Li3Eu3Te2O12 (space group Ia-3d) | r2SCAN meta-GGA (remark: the magnetic order is undecided) | largest atomic magnetic moment: 6.01 μB | saturation magnetization: 0.87 T | E(lowest non-FM order) − E(FM): 0.0 meV per magnetic atom
RbMo2O4 (rubidium molybdenum oxide) (space group C2/c, No. 15) | HSE06 hybrid DFT | calculated minimum direct band gap: 0.97 eV
Mn-Al-Bi compound Mn5Al4Bi (space group P4/nmm, No. 129) | r2SCAN meta-GGA | D_calc: 6.03 g cm⁻³ | formation energy with respect to competing phases: 69 meV atom⁻¹ | atomization energy per atom: 3.48 eV atom⁻¹ | total DOS at the Fermi energy: 0.45 per eV per atom
YInSe2 (yttrium indium selenide) (space group R-3m, No. 166) | HSE06+D3 | calculated minimum direct band gap: 2.04 eV | calculated band gap including spin-orbit coupling: 0.94 eV | D_calc: 5.57 g cm⁻³ | formation energy with respect to competing phases: 65 meV atom⁻¹